Calculated properties

We ran r²SCAN on the (11-20) surface of MnCuGa in P6_3/mmc, #194 and found that its electron work function is 4.63 eV.
We ran r²SCAN on ZrCu2Zn in Fm-3m, #225 and found that its shear modulus is 50 GPa and its Young's modulus is 133 GPa.
When In2TeS4 in C2/m is calculated with r²SCAN, the net magnetization is 0.00 μB/atom.
We ran r²SCAN on TaMnPd6 in P4/mmm, #123 and found that its V/N is 15.1 A^3/atom.
When AgCuGa2O4 in P-6m2, #187 is calculated with r²SCAN, the V/N is 11.5 A^3/atom.
When TlYTe4 in P4/nbm, #125 is calculated with HSE, the calculated lowest direct bandgap is 1.62 eV.
When PbTi2O6 in P-31m is calculated with HSE, the calculated lowest direct bandgap is 2.97 eV, the mass density is 6.53 g/cc and the energy relative to competing phases is 39 meV/atom.
When kagome-staircase Ni3V2O8 is calculated with HSE (remark: without scattering by spins), the a-axis lattice thermal conductivity at 300 K (BTE, HSE06) is 9.71 W/(m·K), the κ_lat along the b axis at 300 K from the phonon Boltzmann equation in HSE06 is 8.73 W/(m·K), the c-axis lattice thermal conductivity at 300 K from the Boltzmann transport equation with HSE06 is 11.60 W/(m·K), the orientation-averaged phonon thermal conductivity at 300 K excluding phonon-isotope scattering (BTE with the HSE06 hybrid functional) is 10.09 W/(m·K) and the lattice thermal conductivity along the most conductive direction at 300 K from the Boltzmann transport equation with HSE06 is 11.60 W/(m·K).
When Y3GaS6 in Cmc2_1, #36 (temperature: 900, carriers: electrons, doping: 19) is calculated with r²SCAN, the AMSET n-type PF_best/PF_worst at 900 K and the optimal doping for the best axis is 2.8, the maximum n-type thermoelectric figure of merit at 900 K for an assumed κL is 0.49, the deformation potential Ξ of the conduction band is 2.1 eV and the ε∞ (AMSET input) is 6.0.
When the (41-50) surface of Ag6Cd in R-3, #148 is calculated with r²SCAN, the E_surf is 0.92 J m⁻².
We ran r2SCAN with the gap of HSE06, with independent particles on Ba3TaAs3O in Pnma and found that its film extinction coefficient at 365 nm is 1.16 and its film n at 365 nm is 2.69.
We ran r²SCAN on YB12 in Fm-3m, #225 and found that its mass density is 3.46 g/cc, its energy relative to competing phases is -11 meV/atom, its cohesive energy of the solid is 6.30 eV/atom and its density of states at the Fermi level is 0.07 per eV per atom. Experiment gives it a density of 3.44 g/cm³ (cubic).
We ran r²SCAN on NaCl-type LaTe and found that its formation energy is -1.84 eV/atom. Experimentally, it has a formation enthalpy of -279.2 kJ/mol (298 K, Knudsen effusion mass spectrometry).
When the (110) surface of CuAlTeS in I2_12_12_1, #24 is calculated with r²SCAN, the E_surf is 0.40 J m⁻².
When Li3VSe4 in P-43m, #215 is calculated with HSE06 with independent particles, at long wavelengths, the static birefringence Δn (HSE06, IPA) is 0.000 and the independent-particle refractive index n(λ → ∞) from the HSE06 band structure is 2.13.
When ZnSiAsP in I2_12_12_1, #24 is calculated with strained cells' stresses (r2SCAN), the longitudinal modulus M passed to AMSET is 157 GPa.